Simulation summary

Calculations on the reaction of BBr3 with SiH4 to form BBr2SiH3 and HBr in the gas phase with transition-state theory with Eckart tunneling on PBE0-D3(BJ)//ωB97X-D3(BJ) (remark: not checked against measurements) yield a log10 of the rate constant in cm³ molecule⁻¹ s⁻¹ (100 °C, high-pressure limit) of -30.7, a log10 of the rate constant in cm³ molecule⁻¹ s⁻¹ (200 °C, high-pressure limit) of -26.9, a log10 of the rate constant in cm³ molecule⁻¹ s⁻¹ (300 °C, high-pressure limit) of -24.3 and a log10 of the rate constant in cm³ molecule⁻¹ s⁻¹ (400 °C, high-pressure limit) of -22.5.

Calculations on Au migration by the vacancy mechanism in Ti2N [P42/mnm] (on Ti's site, paired with a vacancy of Ti) with r2SCAN meta-GGA (remark: not checked against measurements; activation energies built on it missed their lab check) yield a migration barrier (along [001]) of 2.39 eV, a upper bound on the migration barrier (in all three dimensions) of 2.78 eV and a top of the highest hop in which the guest moves (above the lowest guest-vacancy pair) of 1.00 eV.

Calculations on the (211) TB in C54 TiSi2 (with a the shortest axis and c the longest) with PBEsol + Landauer transport (remark: the same calculation in r2SCAN missed its lab check on pure metals' clean boundaries) yield a specific resistance of 2.41 fΩ m², a mean electron reflection probability of 61.2 % and a Landauer conductance per area of 0.2543 ×10¹⁵ S/m².

Calculations on Cl_O in amorphous In-Ga-Zn-O (In:Ga:Zn = 1:3:6) (O site with d(O–Ga) = 1.82 Å and d(O–Zn) = 1.87, 1.94 Å in the defect-free cell) with r2SCAN meta-GGA (remark: a learned potential made the glass; not checked against measurements; one site in one model; the ion has left its site, so it's more like an interstitial near a neutral vacancy) yield a transition level below conduction band (+1/-1) of -0.27 eV.

With CCSD(T)//PBE0-D3(BJ), we obtain for the gas-phase reaction [ZnCl(NH2)]2 → 2 ZnCl(NH2) (remark: not checked against measurements) a dissociation enthalpy at 298 K of 175.7 kJ/mol.

Calculations on a C atom (in CH3; bonded to 3 H, and to Si of the surface; one of 2 alike) of reacted InMe3 (split into CH3In (on Ni and Si) and 2 × CH3 (on Si)) on bare NiSi(010), in the setting Pnma, whose b is the shortest axis (coverage 0.89 per nm²) with RPBE ΔSCF on r2SCAN+rVV10 geometries (remark: not checked against measurements; the thin slab distorts; the surface is metastable, as it has a lower form; other products may be lower) yield a core-level C 1s binding-energy shift (relative to C bonded to 3 H and In in gaseous InMe3, after adding the adsorbate-free surface's work function) of -1.14 eV.

With LDA on r2SCAN geometries, we obtain for slip by 1/3[-12-10] on the (10-10) plane in Ge [P63/mmc] (interplanar spacing 2.31 Å at the slip plane) (remark: not checked against measurements) a unstable stacking fault energy (relaxed only along the normal) of 1197 mJ/m².

With ωB97M-V//ωB97X-D3(BJ), we obtain for the gas-phase reaction Ru(EtCp)(dmpd) + Si(OH)(NH2)3 → Ru(OSi(NH2)3)(EtCp) + Hdmpd (second reactant: a molecular model of a silanol on nitride; surface modeled: silicon nitride; Hdmpd: 2,4-dimethyl-1,3-pentadiene, dmpd: 2,4-dimethylpentadienyl) (remark: not checked against measurements; the new group bends back onto the metal, which a surface may not allow) a reaction enthalpy at 298 K of 114.0 kJ/mol, a Gibbs energy of reaction at 100 °C and 1 bar of 101.6 kJ/mol, a Gibbs energy of reaction at 200 °C and 1 bar of 99.5 kJ/mol, a Gibbs energy of reaction at 300 °C and 1 bar of 97.6 kJ/mol and a Gibbs energy of reaction at 400 °C and 1 bar of 95.9 kJ/mol.

With PBE0-D3(BJ)/SMD//B3LYP-D4, we obtain for the attack of NH3(aq) that breaks the Si–N bond of Si(OH)3-N(SiH3)2 (a cluster representing silicon nitride) (extra explicit waters: 3, etchant: 1 M, mechanism: associative) (remark: this method missed its lab check) a Gibbs energy of the reactant complex relative to the separated reactants (25 °C) of 11.6 kJ/mol, a Gibbs energy of the first transition state relative to the separated reactants (Si-N forms, 25 °C) of 113.2 kJ/mol, a Gibbs energy of the intermediate relative to the separated reactants (adduct, 25 °C) of 91.4 kJ/mol and a Gibbs energy of the product complex relative to the separated reactants (25 °C) of 18.8 kJ/mol.

Calculations on the EI fragmentation AcOH + e⁻ → [OH]⁺ + CH3CO + 2e⁻ (gas phase) (parent molecule: acetic acid) with ωB97M-V//ωB97X-D3(BJ) yield a thermochemical threshold energy at 0 K of 17.63 eV.

Calculations on anti-site disordering in NiSi2 [Fm-3m] (S_LRO = 0.89, versus 1 for the ordered crystal and 0 for random site occupancy) with DFT (PBEsol) yield a typical distance from Ni to the nearest Ni of 3.71 Å, a typical distance from Ni to the nearest Si of 2.31 Å and a typical distance from Si to the nearest Si of 2.63 Å.

With optB88-vdW//r2SCAN+rVV10, we obtain for the reaction Hf(NMe2)4 → C8H23HfN4* + H* (by C-H scission; Hf(NMe2)4 = tetrakis(dimethylamido)hafnium) on Mo (110), bare (lateral cell area: 1.12 nm²) (remark: r2SCAN+rVV10 missed its lab check on barriers) an activation barrier (from the adsorbed state) of 0.48 eV and a transition-state energy (relative to the separated reactants) of -2.77 eV.